{"formula": "Sn2CGe", "sg": "Cm, #8", "xc": "DFT (PBE)", "mean density of states in a window of roughly ±0.4 eV centred on EF [states/eV per atom]": 0.136}
{"formula": "TaW2MoS8", "sg": "P3m1, #156", "xc": "GFN1-xTB (tight binding)", "mean density of states in a window of roughly ±0.4 eV centred on EF [states/eV per atom]": 0.237}
{"formula": "MnZn4", "sg": "Im-3m, #229", "case": "uniaxially strained by -1% along [001]", "xc": "DFT (PBE)", "remark": "not the ground state; doubtful", "mean density of states in a window of roughly ±0.4 eV centred on EF [states/eV per atom]": 0.721}
{"formula": "TiZn2", "sg": "Fd-3m, #227", "case": "R32 phase prior to relaxation", "xc": "DFT (PBE)", "mean density of states in a window of roughly ±0.4 eV centred on EF [states/eV per atom]": 0.678, "spin polarisation near the Fermi level [%]": -12.81, "highest spin magnetic moment among all atomic sites [Bohr magnetons]": 0.689}
{"formula": "Zr2Fe3Ga", "sg": "P63/mmc, #194", "case": "(10-10) in-plane biaxial strain of +2.4%, no out-of-plane cell relaxation", "xc": "DFT (PBEsol)", "mean density of states in a window of roughly ±0.4 eV centred on EF [states/eV per atom]": 0.744, "spin polarisation near the Fermi level [%]": -0.64, "highest spin magnetic moment among all atomic sites [Bohr magnetons]": 1.636, "total energy per atom referenced to zero strain [meV atom⁻¹]": 18.98, "avg. in-plane stress (+ = tension) [GPa]": 8.412}
{"formula": "Y2HgP2Br2", "sg": "R3m, #160", "xc": "DFT (r2SCAN)", "remark": "doubtful", "mean density of states in a window of roughly ±0.4 eV centred on EF [states/eV per atom]": 0.112}
{"formula": "Ti3Ta5C4", "sg": "P3m1, #156", "case": "(0001) biaxial strain, ε = -3%", "xc": "DFT (PBE)", "mean density of states in a window of roughly ±0.4 eV centred on EF [states/eV per atom]": 0.616, "total energy per atom referenced to zero strain [meV atom⁻¹]": 38.66, "avg. in-plane stress (+ = tension) [GPa]": -15.64}
{"formula": "TaTi2ReS8", "sg": "P2/m, #10", "xc": "r²SCAN+D3(BJ)", "mean density of states in a window of roughly ±0.4 eV centred on EF [states/eV per atom]": 0.462}